Calculated properties

Calculations on interstitially incorporated O close to where the SiO₂ film meets the 4H-SiC(112̄0) substrate (1.1 Å into the 4H-SiC from interface 2, bonded to 2 Si at charge 0, bonded to 2 Si at charge -2) with DFT-HSE06 (remark: one site in one model; its rebonding leaves an atom further out short of a bond; the defect moves or rebonds away from this site; its depth differs with its charge; this method missed its lab check) yield a Fermi level above the 4H-SiC VBM at which charge states 0 and -1 have equal formation energy of 1.73 eV, an energy of the 4H-SiC CBM above the 0/-1 transition level of 1.40 eV, a (0/-1) charge transition level above the a-SiO₂ VBM of 3.86 eV and an E_C − E_t (0/-1, a-SiO₂) of 3.61 eV.